DFT results

r²SCAN run on beta-CSi, H-H pair (H(i)–H(i)), 3C polytype, charge 0, Cs symmetry, atom: the defect's H nearest to C, with 1 C and 1 Si as neighbours finished: single-atom (Einstein) wavenumber (stiffest axis, with all other atoms held) = 3172 cm-1, single-atom (Einstein) wavenumber (middle axis, with all other atoms held) = 471 cm-1, single-atom (Einstein) wavenumber (softest axis, with all other atoms held) = 436 cm-1
r²SCAN run on A-La2O3, O-Y pair (O(i)–Y(La)), charge +2, at a 4-fold site of O, C1 symmetry, atom: the other of the defect's two O, with 1 O, 1 Y and 3 La as neighbours (remark: the structure may be metastable in r2SCAN) finished: single-atom (Einstein) wavenumber (stiffest axis, with all other atoms held) = 659 cm-1, single-atom (Einstein) wavenumber (middle axis, with all other atoms held) = 417 cm-1, single-atom (Einstein) wavenumber (softest axis, with all other atoms held) = 173 cm-1
r²SCAN run on zinc-blende AsGa, vacancy-Si pair (V(As)–Si(As)), charge 0, C1 symmetry, atom: the defect's Si, with 4 Ga as neighbours finished: single-atom (Einstein) wavenumber (stiffest axis, with all other atoms held) = 372 cm-1, single-atom (Einstein) wavenumber (middle axis, with all other atoms held) = 364 cm-1, single-atom (Einstein) wavenumber (softest axis, with all other atoms held) = 309 cm-1
PBEsol at r²SCAN's lattice run on α-Al2O3, interstitial Al (Al(i)), charge +1, C3 symmetry, atom: the defect's Al, with 6 O and 2 Al as neighbours finished: single-atom (Einstein) wavenumber (stiffest axis, with all other atoms held) = 581 cm-1